{"compound": "bare Cu(110)", "system": "ordered monolayer of the phosphonic acid C8H19O3P (R-PO(OH)2 → RPO3H* + ½ H2, R = octyl)", "method": "r²SCAN+rVV10 on rev-vdW-DF2 geometries", "remark": "this kind of calculation missed its lab check", "grafting density giving the lowest per-molecule energy (of 3.19, 3.72 and 4.46) [molecules/nm²]": 4.46}
{"compound": "a free-standing (101) film of 8 cation layers cut from polar orthorhombic (Pca21) Hf0.5Zr0.5O2", "system": "polar axis c, Hf and Zr in alternate planes, at -3% biaxial strain, bare", "method": "r²SCAN+rVV10", "remark": "not checked against measurements; it may have no barrier to the lower form; only metastable", "E_vac(P+ face) − E_vac(P− face) [eV]": -2.49}
{"compound": "SiO2(101) (α-cristobalite, OSiMe3: 2.4 nm⁻², OH: 2.4 nm⁻²)", "system": "surface C atom (bonded to 3 H, and to S of the adsorbate; 1.8 Å below the adsorbate-free surface's top heavy atom) beside reacted SOCl2 (turned into CH3Cl2OS (with CH3 from the slab, on Si)), coverage 0.61 per nm²", "method": "PBEsol ΔSCF on r²SCAN+rVV10 geometries", "remark": "its lab check passed, but had no case like this; one of several forms of this termination; other products may be lower", "C 1s core ionization energy (relative to the vacuum level of the surface with no adsorbate, calibrated using one experimental peak) [eV]": 290.06}
{"compound": "reaction TiCp2* → Ti(cyclo[CCHCHCHCH])(Cp)* + H* on Si/Ti-terminated Ti5Si3(0001)", "method": "RPBE//rev-vdW-DF2", "remark": "this method puts whole depositions too far uphill; the program warned about an electronic state; an adsorbate's ring lies on the surface, and has nearly left its metal", "reaction energy at infinite separation of the adsorbed species [eV]": -1.44}
{"compound": "magnesium oxide", "system": "B dopant on a Mg site neighboring a Na dopant on a Mg site, charge -1, spin 1/2, about Cs symmetry, nucleus: O with 6 Mg at 2.05 to 2.12 Å, 4.2 Å from the atom with the most spin, mean of 2 alike", "method": "DFT-HSE06", "spin-up minus spin-down p occupation in the atom's PAW sphere [electrons]": 0.001}
{"compound": "amorphous In-Ga-Zn oxide (In:Ga:Zn = 1:4:1)", "system": "Zn atom (bonded to 4 O at 1.94 to 2.17 Å), defect-free, quenched sample 4", "method": "HSE06 on r²SCAN geometries", "remark": "such values missed their lab check; a learned potential made the glass", "QCC C_Q for Zn-67 [MHz]": 21.0}
{"compound": "Be on Ti's site in amorphous Ti35Al15N50", "system": "mean over sites", "method": "PBEsol on r²SCAN geometries", "remark": "not checked against measurements; a learned potential made the glass; only 1 site gave a value; sites were chosen for an easy hop of the host's atom", "E_bind to an adjacent Ti vacancy (> 0 for attraction) [eV]": -0.45, "activation barrier for a jump into an adjacent vacant Ti site [eV]": 0.25, "activation energy of the vacancy hop relative to that of Ti itself (difference in barriers minus vacancy binding) [eV]": -0.02}
{"compound": "a-Al2O3/a-In3GaZn2O8 stack", "system": "In atom (bonded to 4 O at 1.99 to 2.23 Å; 2.6 Å from the defect's centre; 7.2 Å into the amorphous In3GaZn2O8 from the other interface) at an O vacancy (charge +2; 5.2 Å into the amorphous In3GaZn2O8 from the interface) in a stack", "method": "r²SCAN ΔSCF on HSE06 geometries", "remark": "atoms' shifts narrowly missed their lab check; one small model of the interface; includes a wider rearrangement of the stack", "In 3d core-level shift with respect to the mean binding energy in the interior of a-In3GaZn2O8 without the defect [eV]": 0.88}
{"compound": "gas-phase dissociative ionization e⁻ + PdCl2(tmeda) → PdCl2 + tmeda⁺ + 2 e⁻", "system": "tmeda: tetramethylethylenediamine", "method": "r²SCAN-D4//ωB97X-D3(BJ)", "remark": "not checked against measurements", "Eth (thermochemical, 0 K) [eV]": 9.74}
{"compound": "Pbca HfO2 doped with 3.12% Sr on the cation sublattice, with 1.56% charge-compensating plus 3.12% uncompensated vacancies on the O sublattice", "system": "stress-free, one quasi-random Hf31SrO61 cell", "method": "DFT-PBEsol", "remark": "not checked against measurements", "calculated band-gap energy (counting any defect levels) [eV]": 0.72}
{"compound": "the gas-phase dissociative electron attachment e⁻ + Sn(OEt)4 → Sn(OEt)3 + OEt⁻", "method": "PBE0-D3(BJ)//ωB97X-D3(BJ)", "remark": "not checked against measurements", "Eth (thermochemical, 0 K) [eV]": 1.48}
{"compound": "amorphous In-Ga oxide (In:Ga = 3:1)", "system": "In atom (bonded to 5 O and 1 H; to 6 O without the defect; 1.92 Å from the defect) at an O vacancy holding two H (charge 0; as two H on metals; the missing O was bonded to 4 In; nearest metals In at 2.2 Å, In at 2.2 Å, In at 2.2 Å, In at 2.4 Å and In at 3.7 Å)", "method": "DFT-r2SCAN", "remark": "such values missed their lab check, which had only other elements; a learned potential made the glass; the sign means little, as η is near 1", "¹¹⁵In quadrupole coupling C_Q (eQV_zz/h) [MHz]": -195, "quadrupole asymmetry parameter η": 0.93}
{"compound": "Mo (bcc) sigma-5 (210)[001] symmetric tilt boundary containing Se", "system": "substituting for Mo 0.3 Å from the boundary plane, one solute atom per 0.89 nm²", "method": "DFT-r2SCAN", "remark": "this method missed its lab check", "solute segregation energy, referenced to a substitutional site in bulk Mo (negative values favour segregation) [eV]": -1.87}
{"compound": "splitting of surface-bound HCOOH into surface-bound HCOO and one hydrogen adatom on rhodium (111) precovered with methylcyclopentadienyl at an areal density of 1.9 nm⁻²", "system": "1.57 nm² cell", "method": "RPBE//rev-vdW-DF2", "remark": "not checked against measurements", "reaction energy at infinite separation of the adsorbed species [eV]": -0.53}
{"compound": "hydroxylated monoclinic HfO2(-111), with 2.3 terminal OH and 2.3 bridging OH per nm²", "system": "O atom (in C8H19HfO3; bonded to C and Hf, and to Hf of the surface) of the adsorbed product of the step O-Hf(OtBu)3* + H2O → O-Hf(OH)(OtBu)2* + tBuOH (earlier: Hf(OtBu)4 binds at O-H and loses OtBu as tBuOH), coverage 0.76 per nm²", "method": "PBEsol ΔSCF on r²SCAN+rVV10 geometries", "remark": "its lab check passed, but had no case like this; the product may have lower forms", "O 1s core ionization energy (relative to the vacuum level of the surface with no adsorbate, calibrated using one experimental peak) [eV]": 536.80, "O 1s BE shift from the substrate signal [eV]": 1.45}
{"compound": "reaction Ni(iPr-dad)2* → Ni(CH3CH(CH3)NCHCHNC(CH3)CH3)(iPr-dad)* + H* on Ni/Si-terminated NiSi(111) precovered with 2.6 H per nm²", "system": "1.54 nm² cell, iPr-dad: 1,4-diisopropyl-1,4-diazabutadiene", "method": "optB88-vdW//rev-vdW-DF2", "remark": "the same calculation in rev-vdW-DF2 missed its lab check on clean surfaces' barriers; any barrier to entering the layer is left out", "transition-state energy relative to the gas-phase reactant [eV]": -1.09}
{"compound": "hafnium silicate", "space_group": "I41/amd, No. 141", "system": "La dopant on a Hf site neighboring an Y dopant on a Hf site, in its lowest form at each charge", "method": "HSEsol", "remark": "not checked against measurements", "(0/1-) thermodynamic transition level above the valence band edge [eV]": 0.47, "pressure coefficient of the energy separation from the VBM up to the (0/-1) level [meV/GPa]": -3, "rate of change with pressure of EC − ET for the (0/-1) level [meV/GPa]": 26}
{"compound": "surface step Si3H8* → SiH3SiH2* + SiH3* on Si-terminated tetragonal MoSi2(112) with a preadsorbed CO coverage of 9.7 nm⁻²", "system": "1.24 nm² cell", "method": "harmonic transition-state theory on optB88-vdW//rev-vdW-DF2", "remark": "the same calculation in rev-vdW-DF2 missed its lab check on clean surfaces' barriers; the surface itself rearranges; the layer rearranges into a lower form than its reference; the layer has a lower arrangement that the search missed; counts from the reactant's rearranged layer; may include a further rebuilding of the surface; only an estimate, as no saddle converged", "log10(kf/s⁻¹) at 200 °C": -15.7, "log10(kf/s⁻¹) at 300 °C": -10.4, "log10(kf/s⁻¹) at 400 °C": -6.7}
{"compound": "elementary step Zn(C2H5)2* → Zn(C2H5)* + C2H5* on Ru(0001) at an O precoverage of 9.8 nm⁻²", "system": "1.02 nm² cell", "method": "optB88-vdW//rev-vdW-DF2", "remark": "the same calculation in rev-vdW-DF2 missed its lab check on clean surfaces' barriers; any barrier to entering the layer is left out", "transition-state energy relative to the gas-phase reactant [eV]": -1.27}
{"compound": "one NH3 molecule on free-standing monolayer h-BN with a 13-atom hole (the three rings about one B) whose 9 rim atoms each carry one H", "method": "rev-vdW-DF2 on r²SCAN+rVV10 geometries", "remark": "r2SCAN+rVV10 missed its lab check on the few such cases measured", "ΔE_ads in the physisorption well (negative when bound) [eV]": -0.300}
{"compound": "β-Si3N4(0001) with surface group densities of 6.0 nm⁻² for NH2 and 6.0 nm⁻² for NH", "system": "etch step (*N)2(*NH)Sn(NH2) + HCl(g) → (*N)2(*NH)SnCl + NH3(g) (HCl replacing NH2; Sn in place of the reacting Si atom), 1.50 nm² cell", "method": "r²SCAN+rVV10", "remark": "not checked against measurements", "reaction energy from separated reactants to separated products [eV]": -1.02, "reaction energy before product desorption (relative to isolated reactants) [eV]": -1.12, "desorption energy of the gas-phase product [eV]": 0.10}
{"compound": "amorphous oxide with a metal composition of In:Ga:Zn = 1:2:1", "system": "O atom (bonded to 3 Ga; 3.28 Å from the defect) at interstitial H (charge -1; as a hydroxyl; nearest metals Ga at 2.4 Å, Ga at 2.4 Å, In at 2.8 Å, Ga at 2.9 Å and Ga at 3.0 Å)", "method": "LAK on r²SCAN geometries", "remark": "such values missed their lab check; a learned potential made the glass; it may ionize in a larger cell; metals trap two of the electrons, and in HSE06 such forms are almost never as stable as charge +1; includes a lasting rearrangement of the glass", "¹⁷O QCC (C_Q) [MHz]": 5.07}
{"compound": "hexagonal lanthana", "system": "Al dopant on a La site neighboring a Si dopant on a La site, charge -1, C1 symmetry, local vibrational mode: the 2nd highest of 7, mainly a stretch of O-Si", "method": "RPBE at r²SCAN's lattice", "remark": "its lab check passed, but had no case like this; the structure may be metastable in r2SCAN", "harmonic frequency ω [cm⁻¹]": 672}
{"compound": "Ga3AlP4", "space_group": "P-43m, No. 215", "system": "C interstitial, an ordered alloy", "method": "r²SCAN with HSE06 band edges", "remark": "a lower state may be missing; a charge may not be stable", "max. stable charge state q [e]": 2}
{"compound": "a-ZrO2", "system": "one triplet O2 molecule, at one cell's bottleneck, centred 1.53 Å from the nearest atom of the undisturbed glass, closest contact O to Zr 2.12 Å", "method": "transition-state theory on r²SCAN+rVV10", "remark": "not checked against measurements; a learned potential made the glass; bonds of the glass change; the search can miss sites where the gas takes an electron or reacts; for the intact gas, which may also react with the glass; the gas reacts beyond the saddle; a lower path may be missing; uncertain by an order of magnitude or more; a real film may be far more permeable", "base-10 logarithm of the gas permeability of that cell in mol/(m·s·Pa) at 25 °C in the dilute limit": -87.4, "base-10 logarithm of the gas permeability of that cell in mol/(m·s·Pa) at 200 °C in the dilute limit": -60.9, "base-10 logarithm of the gas permeability of that cell in mol/(m·s·Pa) at 400 °C in the dilute limit": -47.4}
{"compound": "CaF2", "space_group": "Fm-3m", "system": "Na on Ca's site next to Na on Ca's site, in its lowest form at each charge", "method": "DD-r²SCAN", "remark": "the spin is unsure; not checked against measurements", "(0/1-) thermodynamic transition level above the valence band edge [eV]": 3.41, "pressure coefficient of the energy separation from the VBM up to the (0/-1) level [meV/GPa]": -5, "rate of change with pressure of EC − ET for the (0/-1) level [meV/GPa]": 76}
{"compound": "amorphous oxide with a metal composition of In:Ga:Zn = 3:2:1", "system": "O atom (bonded to 3 In and 1 Ga at 2.11 to 2.22 Å), defect-free, quenched sample 3", "method": "DFT-r2SCAN", "remark": "such values missed their lab check; a learned potential made the glass", "¹⁷O QCC (C_Q) [MHz]": 2.06, "quadrupole asymmetry parameter η": 0.12}
{"compound": "a-InZnO (In:Zn = 1:3)", "system": "O atom (of those within 4 Å) whose 1s level changes most at an O vacancy (charge 0)", "method": "HSE06 on r²SCAN geometries", "remark": "such values missed their lab check; a learned potential made the glass; most sites may ionize in a larger cell; some sites aren't minima in HSE06; some sites include a lasting rearrangement of the glass", "average absolute ¹⁷O quadrupole coupling constant C_Q for the 11 sites where O is bonded to 1 In and 3 Zn [MHz]": 2.46, "size of the quadrupole coupling C_Q of ¹⁷O, mean over the 7 sites where it's bonded to 4 Zn [MHz]": 2.38}
{"compound": "bixbyite In2O3", "space_group": "Ia-3", "system": "Ca on In's site, on the In site with 6 O neighbours at a mean 2.18 Å, net spin 2 μB at charge +1 and 1 μB at charge 0", "method": "HISS", "remark": "the same atoms are lower as another defect; the host also self-traps holes; from an extrapolated curve; such barriers missed their lab check, and real ones can be far lower", "classical barrier for hole capture at charge state 0 (configuration-coordinate diagram) [eV]": 0.04, "Marcus barrier height for hole trapping at the defect with charge 0 [eV]": 0.05}
{"compound": "Al2O3/GaN(0001) interface", "system": "Ga atom (bonded to 3 N at 1.91 to 1.93 Å and 1 O at 1.99 Å; 3.9 Å from the defect's centre; 0.9 Å into the GaN from the interface at the Ga face (0001) of GaN) at an O vacancy with added H (charge +3; 2.7 Å into the amorphous Al2O3 from the interface at the Ga face (0001) of GaN) in a stack", "method": "DFT-HSE06", "remark": "one small model of the interface; the glass has partly ordered; includes a wider rearrangement of the stack; atoms move off their sites; the passivant doesn't stay bonded at the defect", "ground-state intrinsic atomic orbital (IAO) charge on the gallium atom [e]": 0.94}
{"compound": "H-terminated Si(001)-(2×1) except at the reaction site", "system": "reaction SiCl4(g) → SiCl3* + Cl* (dissociative adsorption) at neighbouring atoms of two dimers in one row (bare Si and bare Si), 2.36 nm² cell", "method": "HSE06-D3(BJ)//r²SCAN+rVV10", "remark": "r2SCAN+rVV10 missed its lab check on barriers", "activation barrier from the adsorbed state [eV]": 0.49, "transition-state energy relative to the separated reactants [eV]": -0.07, "ΔE‡_rev [eV]": 2.84, "overall barrier height, largest energy difference between any state and a later, higher one [eV]": 0.49}
{"compound": "ScAl", "space_group": "Pm-3m, No. 221", "system": "free-standing [110] nanowire (d = 0.64 nm), 8 atoms per repeat, as Al4Sc4", "method": "DFT-r2SCAN", "N_broken/N_bulk for bonds no longer than 3.51 Å in the ideal cut [%]": 46, "ratio of undercoordinated to total atoms Nuc/N_tot for the ideal bulk truncation [%]": 100}